Calculated properties

| crystal | space group | theory | volume [Å³/atom] |
|---|---|---|---|
| ZnAlMoO4 | R3m | r²SCAN | 10.2 |
| TlPrTe2 | R-3m | r2SCAN+rVV10 | 36.5 |